[rSCAN] ZnHg2BiI3 (Pm, No. 6) (remark: doubtful: it includes the strain energy of another functional's geometry): energy of mixing from Hg3BiI3 and Zn3BiI3 in the Pm structure = 15.23 meV/atom
[DFT (PBEsol)] Zn2HgBiI3 (Pm, No. 6) (remark: doubtful: the cell and its end members may not have kept one structure): energy of mixing from Hg3BiI3 and Zn3BiI3 in the Pm structure = -3.735 meV/atom